La-doped wurtzite Al0.67Sc0.33N with La on 16.7% of cation sites, (0001) growth plane, -1% biaxial strain, disorder represented by a single quasi-random Al24Sc16La8N48 supercell | PBEsol (remark: not checked against measurements) | longitudinal wave velocity along the c axis at constant electric displacement: 7.16 km/s
reaction AlH2(Me-amd)* → AlH(Me-amd)* + H* on Rh(111), Me-amd: N,N'-dimethylacetamidinate | rev-vdW-DF2 (remark: this method missed its lab check; the path may not begin at the reactant's pose; no saddle was found on the path) | energy of the highest point on the proposed path relative to the gas-phase reactant: -3.65 eV